Simulation summary

Calculations on NbSTe (P3m1, trigonal) with r²SCAN+rVV10 yield a mean atomic volume of 23.6 Å^3/atom.
With r2SCAN meta-GGA, we obtain for Sr2Nb2Se7 (Cmc2_1, orthorhombic) (remark: doubtful: this method may have relaxed the cell to another structure than the given one) a calculated bandgap energy of 0.63 eV.
With r²SCAN+rVV10, we obtain for Sn2Te3 (R-3m, rhombohedral) an E_form of -0.24 eV atom⁻¹.
Calculations on BaInAu2Zn2 (C2/m, monoclinic) with GGA-PBEsol yield a mean atomic volume of 22.4 Å^3/atom.
With HSE12s, we obtain for MgScInGa (Pmmm, orthorhombic) a lowest Γ-point phonon frequency excluding acoustic modes (imaginary reported as negative) of 112.7 cm^-1.
Calculations on CaAl2Ge2O8 (P-3) with PET-OMat-S (machine-learned potential) yield a lowest Γ-point phonon frequency excluding acoustic modes (imaginary reported as negative) of 94.79 cm^-1, a Tr(κ_L)/3 at 300 K of 5.593 W m⁻¹ K⁻¹, a κ_L (⊥ c, 300 K) of 6.239 W m⁻¹ K⁻¹, a κ_L,c(300 K) of 4.302 W m⁻¹ K⁻¹ and an average lattice thermal conductivity of the isotopically pure crystal at 300 K of 5.638 W m⁻¹ K⁻¹.
With r2SCAN meta-GGA, we obtain for monoclinic zirconium molybdate (C2/c, monoclinic) (-1.5% uniaxial deformation along [001]) a calculated bandgap energy of 3.32 eV.
Calculations on Cd2SnPbGe2P2As2 (P1, triclinic) (biaxial ε_∥ = +1.6%, (100) plane) with r²SCAN-L yield a DOS near E_F (about ±0.2 eV) of 0.084 states/eV per atom.
Calculations on CsRbCaCl4 (I4mm, tetragonal) (biaxial ε_∥ = +1.2%, (001) plane) with GGA-PBEsol yield an average high-frequency dielectric constant of 2.570, a n_∞ (orientational average) of 1.603 and a birefringence (n_e − n_o) of 0.006.
Calculations on AuInSn (R-3m) with MACE-MPA-0 (machine-learned potential) yield a bulk elastic modulus of 60 GPa.
With DFT-LDA, we obtain for Ca2AgSb (Fm-3m, cubic) a mean atomic volume of 24.3 Å^3/atom.
With HSE06 hybrid DFT, we obtain for Ba3PbTa2O9 (P-3m1, trigonal) a calculated bandgap energy of 3.92 eV.
With GGA-PBEsol, we obtain for CsLuO2 (P6_3/mmc, hexagonal) an E_form of -2.69 eV atom⁻¹.
Calculations on Pt3Au6ZnHg2 (Cmm2, orthorhombic) (biaxial ε_∥ = +1%, (100) plane) with GGA-PBEsol yield a mean atomic volume of 16.8 Å^3/atom.
With HSE06 hybrid DFT, we obtain for lanthanum oxyorthosilicate (I4_1/amd, tetragonal) a calculated lowest direct bandgap of 3.687 eV.
Calculations on ordered In0.5Al0.5Te (Pnma, orthorhombic) with HSE06 hybrid DFT yield a calculated lowest direct bandgap of 0.354 eV.